Simulation summary

When the reaction AlI* + F* + SiI4(g) → AlI2* + SiFI3(g) at a top Al atom (originally bonded to 4 F and 2 O) on amorphous AlOF (a-AlOF) (rebuilt surface structure, A_cell = 1.39 nm²) is calculated with HSE06-D3(BJ)//r2SCAN+rVV10 (remark: not checked against measurements; a state may be metastable; one site of one small amorphous model), the reaction energy of ligand uptake is 0.08 eV.
We ran ωB97M-V//r2SCAN+rVV10 on the reaction Hf* + F* + Sn(acac)2(g) → Hf(acac)* + SnF(acac)(g) at a top Hf atom (originally bonded to 6 F) on amorphous HfF₄ (a-HfF₄) (cell area 1.39 nm²) (remark: not checked against measurements; one site of one small amorphous model) and found that its reaction energy of ligand uptake is -1.15 eV.
We ran r2SCAN+rVV10 on the reaction GaCl* + F* + HCl(g) → GaCl2* + HF(g) at a top Ga atom (originally bonded to 5 F) on GaF3(01-12) at its fivefold site (2.01 nm² cell) (remark: not checked against measurements; a state may be metastable) and found that its reaction energy of ligand uptake is 0.25 eV.
When the reaction Al* + F* + Ga(NMe2)3(g) → Al(NMe2)* + GaF(NMe2)2(g) at a top Al atom (originally bonded to 3 O and 3 F) on fluorinated (0001)-oriented alpha-phase Al₂O₃, fluorine areal density 15.3×10¹⁴ cm⁻² (cell area 1.37 nm²) is calculated with rev-vdW-DF2//r2SCAN+rVV10 (remark: not checked against measurements), the reaction energy of ligand uptake is 1.28 eV.
When the reaction Cu(CH3COO)* + CH3COOH(g) → Cu(CH3COO)2* + 0.5 H2(g) at the added Cu atom (originally bonded to 3 Cu) on (111) surface of copper with one adatom (cell area 1.37 nm²) is calculated with r2SCAN+rVV10 (remark: not checked against measurements), the reaction energy of ligand uptake is -0.93 eV.
We ran ωB97M-V//r2SCAN+rVV10 on the reaction Ti(CH3COO)3* + CH3COOH(g) → Ti(CH3COO)4* + H* (on O) at a top Ti atom (originally bonded to 5 O) on bare rutile TiO2(110) (1.15 nm² cell) (remark: not checked against measurements; a state may be metastable; crowded by its periodic images; sensitive to the slab's thickness) and found that its reaction energy of ligand uptake is -0.99 eV.
When the reaction Ni* + CNCH3(g) → Ni(CNCH3)* at a top Ni atom (originally bonded to 5 Cl) on (101̄4) surface of NiCl₂ (cell area 1.44 nm²) is calculated with ωB97M-V//r2SCAN+rVV10 (remark: not checked against measurements), the reaction energy of ligand uptake is -0.99 eV.
When the reaction Ni* + F* + Al(CH3)3(g) → Ni(CH3)* + AlF(CH3)2(g) at a top Ni atom (originally bonded to 5 F) on NiF2(110) (1.20 nm² cell) is calculated with HSE06-D3(BJ)//r2SCAN+rVV10 (remark: not checked against measurements), the reaction energy of ligand uptake is 0.27 eV.
When the reaction Si* + F* + NH3(g) → Si(NH2)* + HF(g) at a top Si atom (originally bonded to 3 O and 1 F) on α-cristobalite SiO2(101) with 4.9 F per nm² (1.63 nm² cell) is calculated with RPBE//r2SCAN+rVV10 (remark: not checked against measurements), the reaction energy of ligand uptake is 0.79 eV.
We ran ωB97M-V//r2SCAN+rVV10 on the reaction Zn* + F* + SiBr4(g) → ZnBr* + SiFBr3(g) at a top Zn atom (originally bonded to 5 F) on (110) surface of ZnF₂ (cell area 1.65 nm²) (remark: not checked against measurements) and found that its reaction energy of ligand uptake is -0.98 eV.
We ran RPBE//r2SCAN+rVV10 on the reaction Ga(acac)2* + Hacac(g) → Ga(acac)3* + H* (on O) at a top Ga atom (originally bonded to 3 O) on clean β-Ga₂O₃(010) (cell area 1.37 nm²) (remark: not checked against measurements; a state may be metastable; crowded by its periodic images; the surface is metastable, as it has a lower form) and found that its reaction energy of ligand uptake is 0.51 eV.
When the reaction Al(C2H5)2* + F* + Zn(C2H5)2(g) → Al(C2H5)3* + ZnF(C2H5)(g) at the added Al atom (originally bonded to 5 F) on α-AlF3(01-12) with one added AlF3 unit (1.92 nm² cell) is calculated with HSE06-D3(BJ)//r2SCAN+rVV10 (remark: not checked against measurements; a state may be metastable), the reaction energy of ligand uptake is 1.61 eV.